CrSnVO6 in P42nm by r²SCAN+U → V_zz at the Cr nucleus -0.82 ×10²¹ V/m², electric field gradient asymmetry η at the chromium nucleus 0.62, size of the Cr NMR quadrupolar coupling C_Q 2.99 MHz, highest nuclear quadrupole resonance frequency of chromium 1.59 MHz, V_zz at the Sn nucleus -3.78 ×10²¹ V/m², electric field gradient asymmetry η at the tin nucleus 0.30
C12H8CdN10S2 in Aea2 by r²SCAN+rVV10 → V_zz at the Cd nucleus -5.06 ×10²¹ V/m², electric field gradient asymmetry η at the cadmium nucleus 0.26, V_zz at the S nucleus 20.3 ×10²¹ V/m², electric field gradient asymmetry η at the sulfur nucleus 0.01, size of the S NMR quadrupolar coupling C_Q 34.1 MHz, highest nuclear quadrupole resonance frequency of sulfur 17.0 MHz